First-principles data

## C on Si's site with added H near the interface of nitrided SiO2 on 4H-SiC(11-20), 4H-SiC side, 2.3 Å from interface no. 1
r2SCAN meta-GGA results
remark: one site in one model; the passivant doesn't stay bonded at the defect; not checked against measurements
passivation reaction energy referenced to H2 molecules, with the Fermi level at midgap of 4H-SiC (negative = exothermic): -0.25 eV